{"compound": "hexagonal InS", "space_group": "P6₃/mmc", "system": "isolated sheet, 3L", "method": "PET-MAD-S 1.6+D3(BJ) (machine-learned potential)", "cleavage energy [J/m²]": 0.32}
{"compound": "monoclinic AsCl₂PSn₂", "space_group": "Pm", "system": "isolated sheet, 2L", "method": "rVV10", "cleavage energy [J/m²]": 0.43}
{"compound": "hexagonal PtSTe", "space_group": "P6₃mc", "system": "isolated sheet, 2L", "method": "PBE+D3(BJ)", "cleavage energy [J/m²]": 1.05}
{"compound": "rhombohedral Cl₂YZr", "space_group": "R3m", "system": "isolated sheet, thickness 1 layer", "method": "r²SCAN+D3(BJ)", "cleavage energy [J/m²]": 0.27}
{"compound": "monoclinic HfSe₄Zr", "space_group": "C2/m", "system": "isolated sheet, 4L", "method": "PET-OMat-S+D3(BJ) (machine-learned potential)", "cleavage energy [J/m²]": 0.47}
{"compound": "Hf2ZrSe6", "space_group": "C2/m", "system": "sheet, 1 layer", "method": "vdW-DF-C09", "cleavage energy [J/m²]": 0.42}
{"compound": "monoclinic S₄SnZr", "space_group": "P2/m", "system": "isolated sheet, 2L", "method": "r²SCAN+D3(BJ)", "cleavage energy [J/m²]": 0.31}
{"compound": "monoclinic HfS₂TaTe₂", "space_group": "P2/m", "system": "isolated sheet, 3L", "method": "r²SCAN+D3(BJ)", "cleavage energy [J/m²]": 0.43}
{"compound": "rhombohedral C", "space_group": "R-3m", "system": "isolated sheet, thickness 1 layer", "method": "r²SCAN+rVV10", "cleavage energy [J/m²]": 0.32}
{"compound": "orthorhombic PbSe", "space_group": "Cmcm", "system": "isolated sheet, thickness 1 layer", "method": "rev-vdW-DF2", "cleavage energy [J/m²]": 0.43}
{"compound": "Sb2S3", "space_group": "R-3m", "system": "sheet, 1 layer", "method": "r²SCAN+D4", "cleavage energy [J/m²]": 0.24}
{"compound": "monoclinic ClHf₂PS₂", "space_group": "Pm", "system": "isolated sheet, 2L", "method": "SevenNet-l3i5+D3(BJ) (machine-learned potential)", "cleavage energy [J/m²]": 0.38}